Calculated properties

At the r2SCAN-D4//ωB97X-D3(BJ) level, the gas-phase addition of BCl3 to MoOCl3 to form Mo(BCl2O)Cl4 (remark: not checked against measurements) shows an enthalpy of TS 1 of 2 at 298 K relative to the separated reactants, doublet surface of -2.5 kJ mol⁻¹.
According to PW6B95-D3(BJ)//ωB97X-D3(BJ), the gas-phase ligand exchange Rh(hfac)(CO)2 + Si2H6 → RhH(CO)2 + CF3C(O)CHC(CF3)OSiH2SiH3 (hfac: hexafluoroacetylacetonate) (remark: not checked against measurements) has an enthalpy of the singlet transition state for step 2 of 2 relative to the separated reactants at 298 K of 104.1 kJ mol⁻¹.
At the PW6B95-D3(BJ)//ωB97X-D3(BJ) level, the bimolecular gas-phase O-transfer step from IrH(PF3)3 + N2O to IrH(O)(PF3)3 + N2 (remark: the same calculation in ωB97M-V missed its lab check on activation energies; strong spin-orbit coupling is left out; a far lower saddle may exist) shows a relative enthalpy of the triplet transition state for step 1 of 2 at 298 K (separated reactants = 0) of 231.4 kJ mol⁻¹.
According to PBE0-D3(BJ)//ωB97X-D3(BJ), the gas-phase insertion NiCl2 + SiF2 → Ni(SiClF2)Cl (remark: the same calculation in ωB97M-V missed its lab check on activation energies) has a relative enthalpy of the triplet transition state for step 2 of 2 at 298 K (separated reactants = 0) of -111.0 kJ mol⁻¹.
According to PBE0-D3(BJ)//ωB97X-D3(BJ), the vapor-phase conversion of ReF6 and AlCl3 into ReClF5 and AlCl2F by exchange of ligands (remark: not checked against measurements; strong spin-orbit coupling is left out) has an enthalpy of TS 1 of 2 at 298 K relative to the separated reactants, doublet surface of -1.5 kJ mol⁻¹.
According to PW6B95-D3(BJ)//ωB97X-D3(BJ), the gas-phase addition MoO2(C5H7O2)2 + HCHO → Mo(HCOO)(C5H7O2)2(OH) (acac: acetylacetonate) (remark: not checked against measurements) has a relative enthalpy of the triplet transition state for step 2 of 2 at 298 K (separated reactants = 0) of 160.3 kJ mol⁻¹.
At the PW6B95-D3(BJ)//ωB97X-D3(BJ) level, the gas-phase ligand exchange Rh(Me-amd)(CO)2 + AlCl3 → RhCl(CO)2 + Al(Me-amd)Cl2 (Me-amd: N,N'-dimethylacetamidinate) (remark: not checked against measurements) shows an enthalpy of the singlet transition state for step 2 of 2 relative to the separated reactants at 298 K of -117.5 kJ mol⁻¹.
According to r2SCAN-D4//ωB97X-D3(BJ), the gas-phase reaction SiH2INH2 + NH3 → SiH2(NH2)2 + HI (remark: the same calculation in ωB97M-V missed its lab check on activation energies; a lower saddle may exist) has an enthalpy of the singlet transition state for step 1 of 2 relative to the separated reactants at 298 K of 31.8 kJ mol⁻¹.
At the ωB97M-V//ωB97X-D3(BJ) level, the vapor-phase conversion of WO2Cl2 and AlH(CH3)2 into WH(O)2Cl and Al(CH3)2Cl by exchange of ligands (remark: not checked against measurements) shows an enthalpy of the singlet transition state for step 2 of 2 relative to the separated reactants at 298 K of -79.3 kJ mol⁻¹.
At the CCSD(T)//ωB97X-D3(BJ) level, the gas-phase insertion RhCl3 + GeH2 → Rh(GeH2Cl)Cl2 (remark: the same calculation in ωB97M-V missed its lab check on activation energies; a ground state's spin is unsure; its basis overbinds saddles with such heavy atoms, so the barrier is probably too low) shows an enthalpy of the singlet transition state for step 2 of 2 relative to the separated reactants at 298 K of -321.0 kJ mol⁻¹.
According to PW6B95-D3(BJ)//ωB97X-D3(BJ), the gas-phase ligand exchange Co(Me-amd)2 + BH3 → CoH(Me-amd) + BH2N(C(CH3)(NCH3))(CH3) (Me-amd: N,N'-dimethylacetamidinate) (remark: not checked against measurements; a far lower saddle may exist) has an enthalpy of TS 2 of 2 at 298 K relative to the separated reactants, quartet surface of -72.8 kJ mol⁻¹.
At the r2SCAN-D4//ωB97X-D3(BJ) level, the gas-phase ligand-transfer reaction leading from TaI5 + Al(N(CH3)2)3 to Ta(N(CH3)2)I4 + Al(N(CH3)2)2I (remark: not checked against measurements; one step's saddle wasn't found in DFT) shows an enthalpy of the singlet transition state for step 2 of 2 relative to the separated reactants at 298 K of -55.4 kJ mol⁻¹.
At the PW6B95-D3(BJ)//ωB97X-D3(BJ) level, the vapor-phase conversion of RhCl(PF3)2 and SiH(CH3)3 into RhH(PF3)2 and SiCl(CH3)3 by exchange of ligands (remark: not checked against measurements; one step's saddle wasn't found in DFT) shows an enthalpy of the singlet transition state for step 2 of 2 relative to the separated reactants at 298 K of -64.2 kJ mol⁻¹.
According to PW6B95-D3(BJ)//ωB97X-D3(BJ), the vapor-phase conversion of GaH(CH3)2 and AlH3 into GaH2(CH3) and AlH2(CH3) by exchange of ligands (remark: not checked against measurements) has an enthalpy of the singlet transition state for step 2 of 2 relative to the separated reactants at 298 K of -62.6 kJ mol⁻¹.
At the ωB97M-V//ωB97X-D3(BJ) level, the gas-phase reaction Ru(cyclo[CHCHCHCHN])(EtCp) + Si(CH3)(OSiH3)3 → Ru(cyclo[CHCHCHCHN])(CH3) + Si(OSiH3)3(cyclo[C(CH2CH3)CHCHCHCH]) (second reactant: a molecular model of a methyl; surface modeled: a low-k organosilicate) (remark: not checked against measurements) shows an enthalpy of the singlet transition state for step 1 of 2 relative to the separated reactants at 298 K of 249.1 kJ mol⁻¹.
According to PW6B95-D3(BJ)//ωB97X-D3(BJ), the gas-phase protolysis Ti(NH2)CpCl2 + NH3 → Ti(NH2)2CpCl + HCl (remark: the same calculation in ωB97M-V missed its lab check on activation energies) has an enthalpy of the singlet transition state for step 1 of 2 relative to the separated reactants at 298 K of 58.0 kJ mol⁻¹.
According to ωB97M-V//ωB97X-D3(BJ), the gas-phase ligand exchange Ni(CH2CHCH2)Cp + BCl3 → NiCpCl + BCl2CH2CHCH2 (remark: not checked against measurements; spin-contaminated) has an enthalpy of the singlet transition state for step 1 of 2 relative to the separated reactants at 298 K of 30.3 kJ mol⁻¹.
At the PBE0-D3(BJ)//ωB97X-D3(BJ) level, the gas-phase reaction Ru(C2H5)Cp(CO)2 + Si(NH2)4 → Ru(C2H5)(NH2)(CO)2 + Si(NH2)3(cyclo[CHCHCHCHCH]) (second reactant: a molecular model of an amino group; surface modeled: silicon nitride) (remark: not checked against measurements; another of the model's groups binds in the highest saddle, which may lie too low) shows an enthalpy of the singlet transition state for step 2 of 2 relative to the separated reactants at 298 K of 142.3 kJ mol⁻¹.
At the PW6B95-D3(BJ)//ωB97X-D3(BJ) level, the gas-phase protolysis Ru(CH3)Cp(CO)2 + HCOOH → Ru(HCOO)Cp(CO)2 + CH4 (remark: the same calculation in ωB97M-V missed its lab check on activation energies; one step's saddle wasn't found in DFT) shows an enthalpy of the singlet transition state for step 1 of 2 relative to the separated reactants at 298 K of 107.5 kJ mol⁻¹.
According to PBE0-D3(BJ)//ωB97X-D3(BJ), the formation of RuH(CH2CHCHCH2)(CH3)(CO)2 from Ru(CH2CHCHCH2)(CO)2 and CH4 by gas-phase oxidative addition (remark: the same calculation in ωB97M-V missed its lab check on activation energies) has an enthalpy of the singlet transition state for step 2 of 2 relative to the separated reactants at 298 K of 57.9 kJ mol⁻¹.
At the r2SCAN-D4//ωB97X-D3(BJ) level, the gas-phase ligand exchange Rh(acac)(cod) + AlCl3 → Rh(cod)Cl + Al(acac)Cl2 (acac: acetylacetonate, cod: 1,5-cyclooctadiene) (remark: not checked against measurements; a lower saddle may exist; a far lower saddle may exist) shows an enthalpy of the singlet transition state for step 2 of 2 relative to the separated reactants at 298 K of -141.4 kJ mol⁻¹.
According to r2SCAN-D4//ωB97X-D3(BJ), the gas-phase insertion CuI + SiCl2 → Cu(SiCl2I) (remark: the same calculation in ωB97M-V missed its lab check on activation energies) has an enthalpy of the singlet transition state for step 2 of 2 relative to the separated reactants at 298 K of -128.2 kJ mol⁻¹.
According to PW6B95-D3(BJ)//ωB97X-D3(BJ), the vapor-phase conversion of In(C2H5)2F and Zn(C2H5)2 into In(C2H5)3 and Zn(C2H5)F by exchange of ligands (remark: not checked against measurements; the saddle lies below the separated products; part of the path wasn't followed, so the barrier may be higher) has a singlet TS enthalpy at 298 K with respect to the isolated reactants of -57.1 kJ mol⁻¹.
At the r2SCAN-D4//ωB97X-D3(BJ) level, the gas-phase protolysis MoCp2Cl2 + HI → MoCpCl2I + CpH (remark: the same calculation in ωB97M-V missed its lab check on activation energies) shows a relative enthalpy of the triplet transition state for step 1 of 2 at 298 K (separated reactants = 0) of 82.1 kJ mol⁻¹.